Computed values

DFT-r2SCAN gives Pb5SnSeTe5 (space group Cm) a formation energy of -0.5 eV/atom.
DFT-HSE06 gives ordered CsSrP0.5As0.5 (space group P4mm) a volume of 40 Å³/atom.
EAM (force field) predicts that Mo3W4 (space group I4/mmm) has a bulk modulus of 290 GPa.
SevenNet-0 (machine-learned potential) predicts that RuNi3Co3Al (space group R3m) has a bulk modulus of 174 GPa.
DFT-HSE06 predicts that IrSb (space group Fm-3m) (remark: doubtful: it includes the strain energy of another functional's geometry) has a formation energy of 0.1 eV/atom.
BEEF-vdW gives In3HfRh8 (space group P3m1) a volume of 17 Å³/atom.
DFT-PBEsol predicts that Zn2SrO3 (space group Immm) has a lattice constant a of 3.313 Å, a lattice constant b of 4.262 Å, a lattice constant c of 10.43 Å, a density of 6.008 g/cm³ and a mean distance to the nearest neighbour of 2.101 Å.
PET-OMat-S (machine-learned potential) predicts that Ni3In3Co4 (space group P3m1) has a formation energy of 0.4 eV/atom.
DFT-PBEsol predicts that NaAc2RuSe6 (space group Fm-3m) (remark: not the ground state; without LO-TO splitting) has a highest zone-center phonon of 328 cm-1.
BEEF-vdW gives In4AgPt2 (space group R-3m) (using the Ni2AgIn4 cell parameters) a density of states within about 0.2 eV of the Fermi level of 0.420 states/eV per atom.
DFT-r2SCAN gives Al2Mn6BC (space group R-3m) a magnetic moment of 1.9 μB/atom.
mBEEF gives Bi2HfBaO8 (space group C2/m) (remark: doubtful) a hole mass (harmonic mean over directions) of 4.631 m_e.